Computed values

r2SCAN ΔSCF run on amorphous InGaZnO4, In atom (neighbours O at 1.98, 2.26, 2.35, 2.39 and 2.51 Å; H at 1.79 Å; nearest metal Ga at 3.10 Å; 1.79 Å from the defect) at an O vacancy holding two H (charge +2; as one H on metal and a hydroxyl; the missing O was bonded to 3 In and 1 Zn; nearest metals In at 2.0 Å, In at 2.3 Å, In at 2.4 Å, Zn at 2.4 Å and Zn at 3.0 Å) (remark: not checked against measurements; a learned potential made the glass; without the cell's charged background, about 0.2 eV higher per unit of positive charge) finished: XPS chemical shift ΔEb of the In 3d level relative to its mean in the defect-free film = 0.46 eV
HSE06 ΔSCF on r2SCAN geometries run on amorphous In2O3, In atom (neighbours O at 2.13, 2.24, 2.24, 2.24 and 2.36 Å; H at 1.78 Å; nearest metal In at 3.16 Å; 1.78 Å from the defect) at an O vacancy holding two H (charge 0; as two H on metals; the missing O was bonded to 4 In; nearest metals In at 1.8 Å, In at 2.4 Å, In at 2.5 Å, In at 3.1 Å and In at 3.7 Å) (remark: not checked against measurements; a learned potential made the glass) finished: XPS chemical shift ΔEb of the In 3d level relative to its mean in the defect-free film = -0.35 eV